clean Mo(110), F atom (in C2H6FSi; bonded to Si, and to Mo of the surface) of reacted SiMe3F (split into C2H6FSi (on Mo) and CH3 (on Mo)), surface coverage 0.89 nm⁻² / r²SCAN ΔSCF on r²SCAN+rVV10 geometries (remark: its lab check passed, but had no case like this; other products may be lower) / F 1s BE (vs. EF, one-point calibration to experiment): 685.55 eV
exit-channel complex of the gas-phase TaHBr4 + AlH3 → TaH2Br3 + AlH2Br ligand exchange, calculated as a singlet / ωB97X-D3(BJ) / scissile Ta–Br bond distance: 4.34 Å / Ta-Br Mayer bond order (bond broken by the reaction): 0.00 / scissile Al–H bond distance: 1.71 Å / Al-H Mayer bond order (bond broken by the reaction): 0.41 / Ta-H internuclear distance for the bond formed in going from reactants to products: 1.87 Å / MBO of the Ta–H bond that forms in the reaction: 0.51
gaseous IrF4, name: iridium tetrafluoride / binary-encounter-Bethe (BEB) theory on G0W0 levels//ωB97X-D3(BJ) (remark: not checked against measurements) / σ_max (total electron-impact ionization): 9.57 Å² / electron energy E_max at peak ionization cross section: 110 eV
α-AlF3(01-12) at its fivefold-coordinated site, top Al atom (originally bonded to 5 F) carrying 2 CH3COO (the surface has 2 F fewer), lateral cell area of 1.92 nm² / r²SCAN+rVV10 (remark: a state may be metastable) / Bader charge on Al: 2.65 e / total ligand charge by Bader partitioning: -1.68 e / Δz of the Al atom (positive outward): 0.22 Å / minimum Al-surface bond length: 1.78 Å / number of surface atoms still bonded to the Al atom: 4